Computed values

r2SCAN+rVV10 predicts that an unsupported (110) nanosheet comprising 6 cationic layers of t-Hf0.5Zr0.5O2 (P42/nmc) (Miller indices referred to a 3.6 × 3.6 × 5.2 Å cell, alternating Hf and Zr planes, 1 O replaced by NH per 26 Å² cell on each surface) (remark: not checked against measurements; it may have no barrier to the lower form; only metastable) has a surface energy γ (mean of both faces, relative to the crystal and free NH3 and H2O at 0 K) of 2.7 J/m2, a total energy referenced to the monoclinic (P21/c) bulk crystal and isolated NH3 and H2O at T = 0 K of 839.8 meV per cation, a reaction energy relative to the bare film per O replaced by NH, with NH3 consumed and H2O released (negative if favorable) of 0.880 eV and an energy relative to the most stable structure found for this film of 139 meV per cation.
HSE06 on r2SCAN+rVV10 geometries predicts that an unsupported (101) nanosheet comprising 3 cationic layers of t-ZrO2 (P42/nmc) (indexed with a = 3.6 Å, b = 3.6 Å, c = 5.2 Å, coverage of 4 H2O per 45 Å² on each surface) (remark: not checked against measurements; sensitive to the arrangement of H; the k-mesh can miss a band edge) has an electron affinity E_vac − EC (bulk EC, avg. of both faces) of 0.92 eV.
r2SCAN+rVV10 gives wurtzite GaN with B on 4.17% of the cation sites ((0001) film at +3% biaxial strain, one quasi-random Ga46B2N48 cell, uniform polarization reversal through the layered hexagonal structure) a Psp (half the switching charge along c) of 125.8 μC/cm2, a mean anion displacement between the two polarization states, relative to the cations of 1.182 Å and an effective anion charge averaged over the switching path of -3.07 e.
optB88-vdW//rev-vdW-DF2 predicts that Mo(OH)(a) → MoO(a) + H(a) on the Mo(111) facet (remark: this method puts whole depositions too far uphill) has a ΔE_rxn (species adsorbed separately) of -0.50 eV.